When CdCa2C3N6 (space group C2/m, monoclinic) is calculated with DFT-HSE06 (remark: doubtful: it includes the strain energy of another functional's geometry), the energy of mixing from CdCN2 and CaCN2 in the R-3m structure is 1.013 meV/atom.